DFT results

monoclinic AsS2Se3Zr4 (C2/m, No. 12)
functional: HSE06 hybrid DFT
remark: doubtful: it includes the strain energy of another functional's geometry
mixing energy relative to Zr4AsSe5 and Zr4AsS5 in the C2/m structure: -3.372 meV per atom